Calculated properties

At the PBE level, neutral interstitial sulfur (S(i)) in trigonal Mg2Pb3SnS6 in P3m1, #156 (36 atoms per supercell) shows a maximum host-atom displacement Δr_max of 0.819 Å.
At the HSE06@PBE level, a 2D form of rhombohedral InTe in R3m, #160 (2-layer stack) shows an E_vac − E_VBM of 5.29 eV.
At the PBE level, the (010) surface of orthorhombic Pd4Co2Si3 in Amm2, #38 (t_film = 5.2 Å) (remark: doubtful: it includes the strain energy of another functional's geometry) shows a surface formation energy of 2.00 J/m2.
At the LDA level, the (11-20) surface of AgInAsI in R3m (4.3 Å film) shows a surface formation energy of 0.36 J/m2.
At the PBEsol level, the (010) surface of monoclinic GeSiN2O in Cm, #8 (t_film = 9.0 Å) (remark: doubtful: it includes the strain energy of another functional's geometry) shows a surface formation energy of 1.92 J/m2.
According to PET-OMat-S (machine-learned potential), a palladium dopant on a cobalt site (Pd(Co)) in fluorite-type CoSi2 in Fm-3m, #225 (substitution level 1/8) has a ΔE_sub of 0.56 eV.
At the PBE level, a selenium dopant on a nitrogen site (Se(N)) in hexagonal HfTaN2 in P-6m2, #187 (substitution level 1/18) (remark: doubtful: it includes the strain energy of another functional's geometry) shows a ΔE_sub of 5.99 eV.
At the PBE level, the (100) surface of ZrOSe in P4/nmm (9.1 Å film) shows an electron affinity of 4.13 eV.